DFT results

When a neutral vacancy on the As sublattice (site 3 of 3) in rhombohedral Al2Ga2As3Sb [R3m, #160] (32-atom cell, from the pure elements) is calculated with DFT (PBE) (remark: doubtful), the formation energy is 2.83 eV. We ran DFT (PBEsol) on a neutral F interstitial in ScInAl2O6 [R3] (40-atom cell, from the pure elements) and found that its formation energy is 1.75 eV. We ran optB88-vdW on a neutral Mo antisite on the Ti site in hexagonal MoTiS4 [P-6m2, #187] (24-atom cell, from the pure elements) and found that its formation energy is 1.65 eV. We ran PBEsol+D3 on a neutral Se vacancy in trigonal selenium (27-atom cell, from the pure elements) (remark: doubtful: it includes the strain energy of another functional's geometry) and found that its formation energy is 1.50 eV. When a neutral vacancy on the N sublattice (next to 1 Si) in rhombohedral zinc silicon nitride [R3m, #160] (28-atom cell, from the pure elements) is calculated with MACE-MPA-0 (machine-learned potential), the formation energy is 1.27 eV. We ran PBE+D3 on a neutral vacancy on the Zn sublattice (site 6 of 6) in trigonal ordered ZnS0.5Se0.5 [P3m1, #156] (36-atom cell, from the pure elements) (remark: doubtful: it includes the strain energy of another functional's geometry) and found that its formation energy is 3.32 eV. When a neutral Ge interstitial in Sn2SiGe3 [P3m1] (24-atom cell, from the pure elements) is calculated with DFT (r2SCAN) (remark: doubtful: it includes the strain energy of another functional's geometry), the formation energy is 3.26 eV. We ran MACE-MPA-0 (machine-learned potential) on a neutral vacancy on the O sublattice (next to 2 Ti) in tetragonal TaTiSr2O6 [P4/mmm, #123] (30-atom cell, from the pure elements) and found that its formation energy is 6.37 eV. We ran MACE-MPA-0 (machine-learned potential) on a neutral Ni antisite on the Fe site in trigonal NiCoFe [P3m1, #156] (27-atom cell, from the pure elements) and found that its formation energy is -0.21 eV. When a neutral Na self-interstitial in alpha-NaH2N [Fddd, #70] (32-atom cell, from the pure elements) is calculated with PBE+D3(BJ) (remark: doubtful: it includes the strain energy of another functional's geometry), the formation energy is 0.63 eV. We ran SevenNet-0 (machine-learned potential) on a neutral vacancy on the Ru sublattice in B20 ruthenium monosilicide (32-atom cell, Si-rich) and found that its formation energy is -0.17 eV. We ran vdW-DF-C09 on a neutral Mo antisite on the W site (site 2 of 3) in orthorhombic ordered W0.75Mo0.25Te2 [Pmm2, #25] (24-atom cell, from the pure elements) (remark: doubtful: it includes the strain energy of another functional's geometry) and found that its formation energy is -0.71 eV.